Task: estimate the LAK on r²SCAN geometries result for a Zn atom (neighbours O at 1.87, 1.99, 2.02 and 2.03 Å; nearest metal Zn at 2.95 Å; 4.84 Å from the defect) at an O vacancy with one H 3.1 Å away (charge 0; as H on metal; the missing O was bonded to 2 Ga and 1 Zn; the metals nearest to the vacant site are In at 1.9 Å, Zn at 2.2 Å, Ga at 2.7 Å, In at 3.0 Å and Ga at 3.1 Å) in a-InGaZnO (In:Ga:Zn = 1:1:2) (remark: a learned potential made the glass; it may ionize in a larger cell; this form is never the stable one in HSE06).
Answer: net s spin on the atom (in its PAW sphere) 0.004 electrons, net p spin on the atom (in its PAW sphere) 0.003 electrons and net d spin on the atom (in its PAW sphere) 0.003 electrons

Task: estimate the HSE06 on r²SCAN geometries result for an In atom (neighbours O at 2.09, 2.12, 2.15, 2.18, 2.32 and 2.36 Å; nearest metal In at 2.99 Å; 4.01 Å from the defect) at an O vacancy with one H 3.0 Å away (charge 0; as H on metal; the missing O was bonded to 2 In, 1 Ga and 1 Zn; the metals nearest to the vacant site are In at 1.9 Å, In at 2.0 Å, In at 2.6 Å, In at 2.9 Å and In at 3.4 Å) in a-InGaZnO (In:Ga:Zn = 2:3:1) (remark: a learned potential made the glass; the structure isn't a minimum in HSE06; this form is never the stable one in HSE06).
Answer: net s spin on the atom (in its PAW sphere) 0.002 electrons, net p spin on the atom (in its PAW sphere) 0.000 electrons and net d spin on the atom (in its PAW sphere) 0.000 electrons

Q: What does HSE06 on r²SCAN geometries give for a Ga atom (neighbours O at 1.90, 1.90, 1.91, 1.99 and 2.09 Å; nearest metal Ga at 2.92 Å; 4.23 Å from the defect) at an O vacancy holding one H (charge 0; as H on metal; the missing O was bonded to 4 Ga; nearest metals Ga at 1.9 Å, Ga at 2.1 Å, Ga at 2.5 Å, Ga at 2.5 Å and Ga at 2.6 Å) in amorphous In-Ga oxide (In:Ga = 1:5) (remark: a learned potential made the glass; it may ionize in a larger cell; this form is never the stable one in HSE06)?
A: The net s spin on the atom (in its PAW sphere) is 0.010 electrons, the net p spin on the atom (in its PAW sphere) is 0.006 electrons and the net d spin on the atom (in its PAW sphere) is 0.001 electrons.

Task: estimate the r²SCAN result for a Zn atom (neighbours O at 1.93, 1.99, 2.00, 2.18 and 2.33 Å; nearest metal Ga at 2.97 Å; 5.13 Å from the defect) at an O vacancy (charge +1; the missing O was bonded to 3 Ga; nearest metals Ga at 1.9 Å, Ga at 2.1 Å, Ga at 2.9 Å, Ga at 3.0 Å and Zn at 3.5 Å) in non-crystalline Ga-Zn oxide of metal composition Ga:Zn = 5:1 (remark: a learned potential made the glass; this form is never the stable one in HSE06).
Answer: net s spin on the atom (in its PAW sphere) 0.003 electrons, net p spin on the atom (in its PAW sphere) 0.002 electrons and net d spin on the atom (in its PAW sphere) 0.002 electrons

Q: What does LAK on r²SCAN geometries give for a Ga atom (neighbours O at 1.80, 1.81 and 1.94 Å; nearest metal Zn at 2.89 Å; 1.78 Å from the defect) with the most spin in its sphere at an O vacancy holding one H (charge 0; as H on metal; the missing O was bonded to 2 Ga and 1 Zn; nearest metals Ga at 1.7 Å, Ga at 1.8 Å, Zn at 2.0 Å, Zn at 3.8 Å and In at 3.8 Å) in a-InGaZnO4 (remark: a learned potential made the glass; it may ionize in a larger cell; this form is never the stable one in HSE06)?
A: The net s spin on the atom (in its PAW sphere) is 0.115 electrons, the net p spin on the atom (in its PAW sphere) is 0.115 electrons and the net d spin on the atom (in its PAW sphere) is 0.005 electrons.

Q: What does HSE06 on r²SCAN geometries give for a Zn atom (neighbours O at 1.92, 1.99 and 2.04 Å; nearest metal Ga at 2.54 Å; 1.7 Å from the defect) at an O vacancy with one H 2.5 Å away (charge 0; as H on metal; the missing O was bonded to 1 Ga and 2 Zn; the metals nearest to the vacant site are Ga at 1.6 Å, Zn at 1.7 Å, Zn at 2.3 Å, Ga at 3.2 Å and Ga at 3.4 Å) in non-crystalline Ga-Zn oxide of metal composition Ga:Zn = 1:1 (remark: a learned potential made the glass; this form is never the stable one in HSE06)?
A: The net s spin on the atom (in its PAW sphere) is 0.084 electrons, the net p spin on the atom (in its PAW sphere) is 0.074 electrons and the net d spin on the atom (in its PAW sphere) is 0.006 electrons.

Task: estimate the LAK on r²SCAN geometries result for a Ga atom (neighbours O at 1.86, 1.87 and 1.89 Å; nearest metal Zn at 2.90 Å; 1.8 Å from the defect) with the most spin in its sphere at an O vacancy holding one H (charge 0; as H on metal; the missing O was bonded to 1 Ga and 2 Zn; nearest metals Zn at 1.7 Å, Ga at 1.8 Å, Zn at 2.1 Å, Zn at 3.1 Å and Zn at 3.2 Å) in a-InGaZnO (In:Ga:Zn = 1:1:4) (remark: a learned potential made the glass; it may ionize in a larger cell; this form is never the stable one in HSE06).
Answer: net s spin on the atom (in its PAW sphere) 0.148 electrons, net p spin on the atom (in its PAW sphere) 0.118 electrons and net d spin on the atom (in its PAW sphere) 0.000 electrons

Task: estimate the LAK on r²SCAN geometries result for an In atom (neighbours O at 2.06, 2.09, 2.10, 2.20 and 2.26 Å; nearest metal Ga at 3.08 Å; 4.66 Å from the defect) at an O vacancy (charge +1; the missing O was bonded to 1 In and 2 Ga; nearest metals Ga at 1.6 Å, In at 2.1 Å, Ga at 2.8 Å, In at 3.4 Å and Ga at 3.5 Å) in non-crystalline In-Ga oxide of metal composition In:Ga = 1:1 (remark: a learned potential made the glass).
Answer: net s spin on the atom (in its PAW sphere) 0.004 electrons, net p spin on the atom (in its PAW sphere) 0.002 electrons and net d spin on the atom (in its PAW sphere) 0.001 electrons

Task: estimate the LAK on r²SCAN geometries result for a Zn atom (neighbours O at 1.88, 1.90 and 1.92 Å; nearest metal Ga at 2.69 Å; 3.62 Å from the defect) at an O vacancy holding one H (charge 0; as H on metal; the missing O was bonded to 3 Ga; nearest metals Ga at 2.2 Å, Ga at 2.3 Å, Ga at 2.4 Å, Ga at 2.7 Å and Zn at 3.0 Å) in non-crystalline Ga-Zn oxide of metal composition Ga:Zn = 2:1 (remark: a learned potential made the glass; this form is never the stable one in HSE06).
Answer: net s spin on the atom (in its PAW sphere) 0.006 electrons, net p spin on the atom (in its PAW sphere) 0.023 electrons and net d spin on the atom (in its PAW sphere) 0.018 electrons

Task: estimate the r²SCAN result for an In atom (neighbours O at 2.13, 2.14, 2.15 and 2.20 Å; nearest metal Zn at 2.98 Å; 2.73 Å from the defect) with the most spin in its sphere at an O vacancy holding one H (charge 0; as H on metal; the missing O was bonded to 1 In and 3 Zn; nearest metals Zn at 1.9 Å, Zn at 2.2 Å, Zn at 2.2 Å, In at 2.7 Å and Zn at 3.1 Å) in non-crystalline In-Zn oxide of metal composition In:Zn = 1:5 (remark: a learned potential made the glass; it may ionize in a larger cell; this form is never the stable one in HSE06).
Answer: net s spin on the atom (in its PAW sphere) 0.076 electrons, net p spin on the atom (in its PAW sphere) 0.058 electrons and net d spin on the atom (in its PAW sphere) 0.009 electrons

Q: What does HSE06 on r²SCAN geometries give for an O atom (neighbours Ga at 1.84 Å (which has 4 O), Zn at 1.92 Å (3 O), Zn at 1.93 Å (4 O); 2.74 Å from the defect) at an O vacancy with one H 2.1 Å away (charge 0; as H on metal; the missing O was bonded to 1 Ga and 3 Zn; the metals nearest to the vacant site are Ga at 1.7 Å, Zn at 2.1 Å, Zn at 2.4 Å, Zn at 2.4 Å and Zn at 3.3 Å) in non-crystalline Ga-Zn oxide of metal composition Ga:Zn = 1:2 (remark: a learned potential made the glass; it may ionize in a larger cell; this form is never the stable one in HSE06)?
A: The net s spin on the atom (in its PAW sphere) is 0.013 electrons and the net p spin on the atom (in its PAW sphere) is 0.041 electrons.

Q: What does HSE06 on r²SCAN geometries give for an O atom (neighbours Zn at 1.92 Å (which has 4 O), In at 2.08 Å (5 O), In at 2.26 Å (6 O); 2.75 Å from the defect) at an O vacancy with one H 2.6 Å away (charge 0; as H on metal; the missing O was bonded to 3 In; the metals nearest to the vacant site are In at 2.0 Å, In at 2.1 Å, In at 2.3 Å, Zn at 3.3 Å and Zn at 3.3 Å) in amorphous In-Zn oxide (In:Zn = 5:1) (remark: a learned potential made the glass; it may ionize in a larger cell; this form is never the stable one in HSE06)?
A: The net s spin on the atom (in its PAW sphere) is 0.006 electrons and the net p spin on the atom (in its PAW sphere) is 0.050 electrons.

Q: What does HSE06 on r²SCAN geometries give for an O atom (neighbours Zn at 1.92 Å (which has 4 O), Zn at 1.93 Å (4 O), Zn at 2.00 Å (4 O), Zn at 2.03 Å (3 O); 6.33 Å from the defect) at an O vacancy holding one H (charge 0; as H on metal; the missing O was bonded to 2 Ga and 1 Zn; nearest metals Ga at 1.9 Å, Ga at 2.1 Å, Zn at 2.5 Å, Zn at 2.8 Å and Zn at 2.8 Å) in non-crystalline Ga-Zn oxide of metal composition Ga:Zn = 1:5 (remark: a learned potential made the glass; it may ionize in a larger cell; this form is never the stable one in HSE06)?
A: The net s spin on the atom (in its PAW sphere) is 0.008 electrons and the net p spin on the atom (in its PAW sphere) is 0.038 electrons.

Task: estimate the LAK on r²SCAN geometries result for an In atom (neighbours O at 2.05, 2.16, 2.22 and 2.44 Å; nearest metal In at 3.11 Å; 1.83 Å from the defect) with the most spin in its sphere at an O vacancy with one H 2.4 Å away (charge 0; as H on metal; the missing O was bonded to 1 In and 2 Ga; the metals nearest to the vacant site are In at 1.8 Å, In at 2.4 Å, Ga at 2.6 Å, Zn at 3.0 Å and Ga at 3.5 Å) in a-InGaZnO (In:Ga:Zn = 2:1:1) (remark: a learned potential made the glass; this form is never the stable one in HSE06).
Answer: net s spin on the atom (in its PAW sphere) 0.187 electrons, net p spin on the atom (in its PAW sphere) 0.107 electrons and net d spin on the atom (in its PAW sphere) -0.006 electrons

Q: What does r²SCAN give for a Ga atom (neighbours O at 1.82, 1.84, 1.87 and 1.87 Å; nearest metal Ga at 3.09 Å; 4.13 Å from the defect) at an O vacancy holding one H (charge 0; as H on metal; the missing O was bonded to 3 Ga; nearest metals Ga at 1.7 Å, Ga at 2.5 Å, Ga at 2.7 Å, Ga at 3.2 Å and Ga at 3.7 Å) in a-Ga2O3 (remark: a learned potential made the glass; this form is never the stable one in HSE06)?
A: The net s spin on the atom (in its PAW sphere) is 0.004 electrons, the net p spin on the atom (in its PAW sphere) is 0.003 electrons and the net d spin on the atom (in its PAW sphere) is 0.001 electrons.

Q: What does HSE06 on r²SCAN geometries give for an H atom (neighbours Ga at 1.63 Å (which has 4 O), In at 1.84 Å (4 O); nearest O at 2.34 and 2.35 Å) at an O vacancy with one H 3.1 Å away (charge 0; as H on metal; the missing O was bonded to 2 In and 2 Ga; the metals nearest to the vacant site are Zn at 2.2 Å, In at 2.2 Å, In at 2.3 Å, In at 2.5 Å and Ga at 3.6 Å) in amorphous In-Ga-Zn oxide (In:Ga:Zn = 3:2:1) (remark: a learned potential made the glass; it may ionize in a larger cell; this form is never the stable one in HSE06)?
A: The net s spin on the atom (in its PAW sphere) is 0.007 electrons.